With r²SCAN+rVV10, we obtain for a stack of 6 MoS2 monolayers in AbA CaC AbA BcB CaC AbA order (stacking order: bottom → top, anions: uppercase) (remark: not checked against measurements) a share of the conduction band minimum on layer 5 from the bottom of 0.00 % and a share of the conduction band minimum on layer 6 from the bottom of 0.00 %. Calculations on the etch step (*O)Si(OH)3 + H2O(g) → *OH + Si(OH)4(g) (H2O breaking the last Si-O back bond; once the site has reacted with 2 H2O) on (10-10) face of α-quartz SiO2 carrying 7.6 vicinal silanol groups per nm² (1.31 nm² supercell) with transition-state theory on HSE06-D3(BJ)//r²SCAN+rVV10 (remark: r2SCAN+rVV10 missed its lab check on barriers; the products lie above the transition state) yield a log10 of the rate of crossing the barrier in s⁻¹ (from the gas at 1 Torr, per free site, 250 °C) of -5.2, a log10 of the rate of crossing the barrier in s⁻¹ (from the gas at 1 Torr, per free site, 600 °C) of -2.2, a log10 of the rate constant of crossing the barrier in s⁻¹ (from the adsorbed state, 25 °C) of -11.1, a log10 of the rate constant of crossing the barrier in s⁻¹ (from the adsorbed state, 250 °C) of -0.6 and a log10 of the rate constant of crossing the barrier in s⁻¹ (from the adsorbed state, 600 °C) of 5.0. Calculations on vacancy-assisted Ag migration in dinickel silicide [Pnma, #62] (Ni-substitutional, in a pair with V_Ni, axes chosen so that c > a > b) with RPBE on r²SCAN geometries (remark: not checked against measurements) yield a solute-vacancy binding energy (positive if they attract) of 0.21 eV. Calculations on a vacancy–S defect pair (VN–SN) in α-gallium nitride (net spin moment: 1 μB for charge +1, 0 μB for charge 0) with DFT (r2SCAN) (remark: this method missed its lab check) yield a transition level above valence band (+1/0) of 1.95 eV and a transition level below conduction band (+1/0) of 0.42 eV. With HISS, we obtain for a •N≡Ga2Al center near the Si3N4 interface with polar Al0.25Ga0.75N surfaces (0.8 Å into the Al0.25Ga0.75N from interface 2, the N face, (000-1), of Al0.25Ga0.75N against Si3N4, total charge 0, reaction: N-H + H′2 → N-H′ + HH′) (remark: one path at one site in one model; more than one step, with one saddle converged; not checked against measurements) an energy of the transition state relative to the neutral passivated site alone and H2 in the gas of 2.34 eV. With DFT (r2SCAN), we obtain for a freestanding 0.71-nm-thick (111)-oriented thin film of silver [Fm-3m, #225] (3-atomic-layer slab, ordered O adsorption on the top side at a coverage of 6.9 × 10¹⁴ atoms/cm², conduction along [10-1] at 300 K) (remark: not checked against measurements; magnetic here, unlike the bulk, perhaps spuriously) a ballistic conductance per width of 4.64 G₀/nm, a ballistic conductance per cross-sectional area of 0.505 ×10¹⁵ S/m², a ratio to the bulk's ballistic conductance per area of 0.557, a ratio to the bulk's conductivity (at the same constant relaxation time) of 0.320, a share of the ballistic conductance in the majority spin channel of 54 % and a ratio to the clean film's ballistic conductance (along the same crystal direction) of 0.528. Calculations on the etch step *OH + *OH → *O + H2O(g) (H2O forming from OH and a neighbouring OH; once the site has reacted with 2 HF) on bare (001) surface of monoclinic WO3 (surface unit cell of 1.08 nm²) with transition-state theory on HSE06-D3(BJ)//r²SCAN+rVV10 (remark: not checked against measurements; the initial surface may have a lower form; the products lie above the transition state) yield a log10 of the rate constant of crossing the barrier in s⁻¹ (25 °C) of 1.3, a log10 of the rate constant of crossing the barrier in s⁻¹ (250 °C) of 6.3 and a log10 of the rate constant of crossing the barrier in s⁻¹ (600 °C) of 9.1. Calculations on the gas-phase protolysis Al(CH3)2(NH2) + NH3 → Al(CH3)(NH2)2 + CH4 with r²SCAN-D4//ωB97X-D3(BJ) (remark: the same calculation in ωB97M-V missed its lab check on activation energies) yield an activation enthalpy at 298 K (from separated reactants, singlet path) of 18.5 kJ/mol. With ωB97M-V/SMD//B3LYP-D4, we obtain for the aqueous cleavage of the In-N bond of In(OH)2(H2O)-NHIn(OH)2(H2O) (a cluster model of InN) by HF2⁻ (3 further explicit waters, etchant at 1 mol/L, a path on which the metal first binds the new group) (remark: this method missed its lab check; includes the metal's uptake of water; the metal may hold too few waters; forms with a further bridge, which can be much lower, were left out) a Gibbs energy of the reactant complex relative to the separated reactants (25 °C) of -48.3 kJ/mol, a Gibbs energy of the second transition state relative to the separated reactants (In-F forms, 25 °C) of -40.7 kJ/mol and a Gibbs energy of the third transition state relative to the separated reactants (In-N breaks, 25 °C) of -8.3 kJ/mol. Calculations on Be/O co-doped Al0.75Sc0.25N (2.08% Be on metal sites, 2.08% O on anion sites) constrained to the flat-layered hexagonal geometry (no applied stress, one SQS realization with cell contents Al35Sc12BeN47O) with r²SCAN+rVV10 (remark: not checked against measurements) yield a lattice constant a of 3.387 Å and a lattice constant c of 4.254 Å. With G0W0@ωB97X-D3(BJ)//ωB97X-D3(BJ), we obtain for gaseous Co(SiCl3)(CO) (name: carbonyl(trichlorosilyl)cobalt) (remark: not checked against measurements) a binding energy of occupied level 7 (counted from the highest, with levels of like energy grouped) of 11.5 eV, a binding energy of occupied level 8 (counted from the highest, with levels of like energy grouped) of 11.5 eV, a binding energy of occupied level 9 (counted from the highest, with levels of like energy grouped) of 11.9 eV, a binding energy of occupied level 10 (counted from the highest, with levels of like energy grouped) of 12.0 eV, a binding energy of occupied level 11 (counted from the highest, with levels of like energy grouped) of 12.9 eV and a binding energy of occupied level 12 (counted from the highest, with levels of like energy grouped) of 13.0 eV. With ωB97X-D3(BJ), we obtain for the gas-phase reaction SiCl(CH3)3 + CH3CH2OH → SiCl(CH3)2(OCH2CH3) + CH4 a Si-C distance (reacting bond in the first reactant) of 1.86 Å, a Si-C Mayer bond order (reacting bond in the first reactant) of 1.15, a Hirshfeld charge on the Si in the first reactant of 0.39 e, a H-O distance (reacting bond in the second reactant) of 0.96 Å and a H-O Mayer bond order (reacting bond in the second reactant) of 0.98. Calculations on the Sc_Rh substitutional defect 3.3 Å beneath the Si-terminated MnP-type RhSi(011) surface (unit cell with b < a < c) with BEEF-vdW on rescaled rev-vdW-DF2 geometries (remark: the same calculation in rev-vdW-DF2 missed its lab check on pure metals) yield a substitution energy (Sc taken from solid Sc, Rh returned to solid Rh) of 0.87 eV. Calculations on Al(dmap)(CH3)2 adsorbed on Al-terminated Ni2Al3(10-11) (dmap: 1-dimethylamino-2-propoxide) with rev-vdW-DF2 yield a zero-point energy change on adsorption of 0.02 eV, a net Bader charge on the adsorbate of -0.32 e, a work function change on adsorption (one adsorbate per 1.93 nm²) of -0.90 eV and a highest harmonic wavenumber of the adsorbate of 3051 cm-1. Calculations on SiH3SiH2SiH2 adsorbed on Si-terminated IrSi(011) (axes b < a < c) carrying 7.6 preadsorbed Si per nm² (1.57 nm² surface supercell) with RPBE//rev-vdW-DF2 (remark: the same calculation in rev-vdW-DF2 missed its lab check on clean surfaces; an adsorbate has partly split; an adsorbed state may be short-lived) yield a change in adsorption energy from the clean surface (positive if weaker) of 1.05 eV. With r²SCAN+rVV10, we obtain for wurtzite GaN alloyed with Mg and Si at 16.7% and 16.7% of the cation sites, respectively ((0001) film, +2% biaxial strain, one Ga32Mg8Si8N48 SQS, lowest-barrier unconstrained switching path found, 48 f.u.) (remark: not checked against measurements) a switching barrier of 94.7 meV per formula unit. Calculations on Ca on Ga's site next to Fe on Ga's site in beta-Ga2O3 [C2/m] (charge +1, spin 3/2, on the Ga site with 6 O at a mean 2.00 Å and the Ga site with 6 O at a mean 2.00 Å, about C1 symmetry, nucleus: O with 1 Fe at 1.74 Å, 1 Ga at 1.92 Å and 1 Ca at 2.28 Å, 1.74 Å from the atom with the most spin) with r²SCAN on HSE06 geometries (remark: the ground state is unsure; in a test radical the isotropic part was over 25% off the all-electron value) yield an isotropic ¹⁷O hyperfine coupling a of -14.6 MHz and an axial ¹⁷O hyperfine coupling b (A∥ = a + 2b) of 9.11 MHz. With r²SCAN on r²SCAN+rVV10 geometries, we obtain for a Cl atom (bonded to 3 Ta of the surface; one of 2 alike) of reacted SiH2Cl2 (split into SiH (on Ta), H (on Ta) and 2 × Cl (on Ta)) on uncovered (110) face of tantalum (adsorption density 0.81 nm⁻²) (remark: other products may be lower) a Bader charge of Cl (ground state) of -0.72 e, a Bader charge of Cl (with the core hole, counting its charge) of -0.16 e, an adsorbate's gain of Bader electrons with the core hole (which overstates the charge transfer) of 0.51 and a range of the initial-state Cl 2p3/2 shifts over the like atoms (highest less lowest) of 0.26 eV. Calculations on Br trapped at a vacancy in Pd [Fm-3m] (Br next to 12 Pd, including the vacancy's formation, Br taken from Br2 gas) with DFT (r2SCAN) (remark: not checked against measurements; run without spin, though r2SCAN would give the crystal moments) yield a solution energy (without zero-point energy) of 1.17 eV and a solution energy (with zero-point energy) of 1.17 eV. Calculations on the bimolecular gas-phase insertion step SiCl2 + IrCl3 → Ir(SiCl3)Cl2 with ωB97X-D3(BJ) yield a reaction entropy at 298 K and 1 bar of -181.8 J/(mol K) and a zero-point contribution to the reaction enthalpy of 6.8 kJ/mol. With PBEsol on r²SCAN+rVV10 geometries, we obtain for an antipolar o-ZrO2 (001) film (Pbca, freestanding, 6 cation layers thick) (indexed on a 10.1 × 5.3 × 5.1 Å cell, clean surfaces, 1 Al substituting for Zr and 1 interstitial H per 53 Å² cell, dopants in the surface cation layer) (remark: not checked against measurements) a solution energy (taking up corundum and H2O and giving off monoclinic ZrO2) of -0.710 eV per Al and a change on doping in the vacuum-level step (face near the dopants minus far face) of -0.01 eV. With rev-vdW-DF2, we obtain for an ordered monolayer of the thiol C8H18S (R-SH → RS* + ½ H2, R = octyl) on bare Re(0001) (remark: this kind of calculation missed its lab check) a packing density with the lowest energy per molecule (out of 3.81, 4.36 and 5.08) of 3.81 molecules/nm². With DD-PBE0, we obtain for amorphous indium gallium oxide (In:Ga = 3:1 in atomic ratio) with interstitial oxygen (remark: a learned potential made the glass; not checked against measurements; it may sooner change its charge at some sites; a lower hop is often missed) a standard deviation over sites of the lowest single-hop barrier (charge -2, the spare oxide ion moves on) of 0.33 eV. With r²SCAN on HSE06 geometries, we obtain for Se on As's site next to a vacancy of Ga in zinc-blende GaAs [F-43m] (charge 0, spin 1, about Cs symmetry, nucleus: Ga with 4 As at 2.46 to 2.48 Å, 4.52 Å from the atom with the most spin, mean of 2 alike) (remark: the ground state is unsure; the isotropic part lacks core polarization; in a test radical the isotropic part was over 25% off the all-electron value) an isotropic ⁶⁹Ga hyperfine coupling a of 17.3 MHz and an axial ⁶⁹Ga hyperfine coupling b (A∥ = a + 2b) of 4.61 MHz.